Calculated properties

4H-silicon carbide (P63mc, no. 186), B_Si–V_C, ground-state configuration in each charge state; r2SCAN (remark: not checked against measurements); transition level above valence band (0/-1) 2.29 eV; pressure coefficient of the transition level's height above the valence band (0/-1) -1 meV/GPa; pressure coefficient of the transition level's depth below the conduction band (0/-1) 3 meV/GPa
HfO2 (Pca21), Ir on Hf's site; DD-RSH-CAM (remark: spin-orbit coupling matters here, and is left out; less sure for a partly filled d or f shell; the carriers may be the host's own; a charge may not be stable); transition level above valence band (+3/+2) 0.40 eV; transition level below conduction band (+3/+2) 6.71 eV
α-Si3N4 (P31c), Au on Si's site, on the 6c site with 4 N neighbours at a mean 1.74 Å; G0W0 from r²SCAN + r²SCAN relaxation energies (remark: spin-orbit coupling matters here, and is left out; less sure for a partly filled d or f shell; a charge may not be stable; the carriers may be the host's own; the host's gap may be too narrow; a doubtful quasiparticle; not converged with the cell's size; not checked against measurements); transition level above valence band (+2/+1) 0.27 eV